Calculated properties

Ba3HfSn2S9 (space group Cmmm) by GGA-PBE (remark: doubtful: it includes the strain energy of another functional's geometry) -> ΔEf -1.2 eV per atom
In2GaAlO6 (space group R3) by GGA-PBE (remark: doubtful: it includes the strain energy of another functional's geometry) -> ΔEf -1.9 eV per atom
Hf2MoN3 (space group P-3m1) by GGA-PBE -> ΔEf -1.2 eV per atom
tetragonal RhCuAl2 (space group P4/mmm, No. 123) by r²SCAN -> ΔEf -0.7 eV per atom